Simulation summary

amorphous InGaZnO4 of low density (5.53 g/cm³), Zn atom (bonded to 5 O at 1.92 to 2.35 Å), defect-free, quenched sample 3 by LAK on r2SCAN geometries (remark: such values missed their lab check; a learned potential made the glass) -> electric quadrupole interaction constant C_Q(⁶⁷Zn) 15.7 MHz